DFT results

lacunar spinel Nb4GaS8, P = 8 GPa by DFT-HSE06 → electronic density of states near the Fermi level (within about 0.4 eV) 0.377 states/eV per atom
nickel vanadium oxide NiVO4 in P2/c, P = 6 GPa by WC → electronic density of states near the Fermi level (within about 0.4 eV) 0.412 states/eV per atom, spin polarization near E_F 39.65 %, largest local spin magnetic moment μ_spin 0.672 Bohr magnetons
zirconium iron nitride Zr4FeN2 in Cmcm, without spin polarization by DFT-HSE06 → electronic density of states near the Fermi level (within about 0.4 eV) 0.360 states/eV per atom
pentaniobium trisilicide in I4/mcm, ε_biax = -3.6% in the (110) plane, all other strains zero by DFT-r2SCAN → electronic density of states near the Fermi level (within about 0.4 eV) 0.376 states/eV per atom, strain-induced change in total energy 69.80 meV per atom, average in-plane stress (tensile positive) -21.01 GPa
TaSi7C8 in P3m1 by DFT-PBEsol → electronic density of states near the Fermi level (within about 0.4 eV) 0.117 states/eV per atom
ReSn3S2Se6 in P3m1 by r²SCAN+rVV10 (remark: doubtful: the average over energy may be far from the value at the Fermi level itself, and can even change the other way) → electronic density of states near the Fermi level (within about 0.4 eV) 0.276 states/eV per atom
Ti-Pt-Al compound Ti2PtAl3 in P63/mmc by DFT-r2SCAN → electronic density of states near the Fermi level (within about 0.4 eV) 0.527 states/eV per atom, spin polarization near E_F -16.22 %, largest local spin magnetic moment μ_spin 0.910 Bohr magnetons
Co3GeSi in Cmcm, AFM, alternating (100) planes by WC → electronic density of states near the Fermi level (within about 0.4 eV) 0.898 states/eV per atom, largest local spin magnetic moment μ_spin 0.096 Bohr magnetons
covellite copper(II) sulfide in P63/mmc by OFR2 → electronic density of states near the Fermi level (within about 0.4 eV) 0.340 states/eV per atom
uranium platinum boride UPt4B in P6/mmm by DFT-HSE06 → electronic density of states near the Fermi level (within about 0.4 eV) 0.317 states/eV per atom, spin polarization near E_F 10.61 %, largest local spin magnetic moment μ_spin 2.034 Bohr magnetons
W-Mo compound WMo10 in C2/m by SOGGA → electronic density of states near the Fermi level (within about 0.4 eV) 0.639 states/eV per atom
magnesium cobalt zinc oxide MgCoZn4O6 in P3 by DFT (LDA) → electronic density of states near the Fermi level (within about 0.4 eV) 0.262 states/eV per atom, spin polarization near E_F -95.14 %, largest local spin magnetic moment μ_spin 2.500 Bohr magnetons
TiNbMo14 in Cmmm by DFT-PBEsol → electronic density of states near the Fermi level (within about 0.4 eV) 0.589 states/eV per atom
WSn3S4Se4 in Pm by r²SCAN+rVV10 → electronic density of states near the Fermi level (within about 0.4 eV) 0.206 states/eV per atom
Ba2SrY3Ag3Sn3 in Imm2, under biaxial strain of +2% in the (100) plane by DFT-HSE06 → electronic density of states near the Fermi level (within about 0.4 eV) 0.447 states/eV per atom, strain-induced change in total energy 5.146 meV per atom, average in-plane stress (tensile positive) 1.356 GPa
tungsten molybdenum chromium carbide W2Mo2CrC5 in Cm by mBEEF → electronic density of states near the Fermi level (within about 0.4 eV) 0.232 states/eV per atom
Nb-Ti-Co compound NbTiCo10 in P312, P = 1.5 GPa by DFT-PBEsol → electronic density of states near the Fermi level (within about 0.4 eV) 1.274 states/eV per atom, spin polarization near E_F -32.19 %, largest local spin magnetic moment μ_spin 1.240 Bohr magnetons
Pt-Ti compound PtTi in C2/m by DFT-PBEsol → electronic density of states near the Fermi level (within about 0.4 eV) 1.032 states/eV per atom, ΔE relative to P213 -65.04 meV per atom
VHf3S4Te4 in P3m1, +1.2% shear strain between [11-20] and [0001] by rVV10 → electronic density of states near the Fermi level (within about 0.4 eV) 0.417 states/eV per atom, spin polarization near E_F 35.41 %, largest local spin magnetic moment μ_spin 1.384 Bohr magnetons, strain-induced change in total energy 0.083 meV per atom, τ 0.083 GPa
Zr-Ni-Ga compound Zr4NiGa in P4/mcc, P = 12 GPa by rev-vdW-DF2 → electronic density of states near the Fermi level (within about 0.4 eV) 1.128 states/eV per atom
Mn-Ni-Cu compound MnNi8Cu2 in C2/m by DFT-PBEsol → electronic density of states near the Fermi level (within about 0.4 eV) 1.327 states/eV per atom, spin polarization near E_F -25.16 %, largest local spin magnetic moment μ_spin 2.961 Bohr magnetons
Nb-Ta-Co compound NbTaCo10 in P312, P = 1.5 GPa by TM → electronic density of states near the Fermi level (within about 0.4 eV) 1.185 states/eV per atom, spin polarization near E_F -46.68 %, largest local spin magnetic moment μ_spin 1.349 Bohr magnetons
V-Re compound V3Re4 in R-3 by DFT-r2SCAN → electronic density of states near the Fermi level (within about 0.4 eV) 0.635 states/eV per atom
CaPdAgSn2 in F222, I-4m2 order by optB88-vdW → electronic density of states near the Fermi level (within about 0.4 eV) 0.459 states/eV per atom